Formula & Space group & System & Method & Static permittivity & observed \\
\hline
sodium lithium zirconium fluoride NaLiZrF$_6$ & No. 149 & - & PBEsol & 9.2 & - \\
CsSrCO3F & P-6m2 & - & r2SCAN+D3(BJ)-ATM & 6.5 & - \\
zinc aluminum zirconium nitride ZnAl$_2$ZrN$_4$ & No. 6 & - & PBEsol & 11.5 & - \\
cubic diamond (carbon) & - & +2.4% uniaxial deformation along [111] & r²SCAN & 5.8 & unstrained C (diamond, Fd-3m): static permittivity 5.6 (298 K) \\